| crystal | space group | system | theory | remark | formation energy [eV] |
|---|---|---|---|---|---|
| zinc-blende aluminum phosphide | F-43m | neutral P vacancy, 32-atom cell, P-rich | PET-OMat-S (machine-learned potential) | - | 3.86 |
| MoVS2Se2 | P3m1 | neutral Mo vacancy, 24-atom cell, from the pure elements | SevenNet-l3i5 (machine-learned potential) | doubtful: it includes the strain energy of another functional's geometry | 4.22 |
| ZnS (zinc sulfide) | P42/mnm | neutral Zn vacancy, 32-atom cell, S-rich | revPBE | doubtful: it includes the strain energy of another functional's geometry | 2.24 |
| ZnTe | P63mc | neutral Zn vacancy (site 1 of 3), 36-atom cell, Te-rich | vdW-DF-C09 | doubtful: it includes the strain energy of another functional's geometry | 1.16 |